Computed values

Q: What does r2SCAN give for La2SnS5 in Pbam (at 600 K)?
A: The upper cut-off frequency enclosing 50% of the integrated spectral thermal conductivity κ(ω) for 100 nm grains is 68 cm^-1 and the upper cut-off frequency enclosing 90% of the integrated spectral thermal conductivity κ(ω) for 100 nm grains is 168 cm^-1.

Q: What does r2SCAN give for triclinic RuP₂O₇ in P1̄, triclinic?
A: The lattice vibrational free energy at 50 K is 97 meV/atom, the lattice vibrational free energy at 100 K is 96 meV/atom, the lattice vibrational free energy at 200 K is 90 meV/atom, the lattice vibrational free energy at 298 K is 78 meV/atom, the lattice vibrational free energy at 600 K is 11 meV/atom and the lattice vibrational free energy at 1000 K is -127 meV/atom.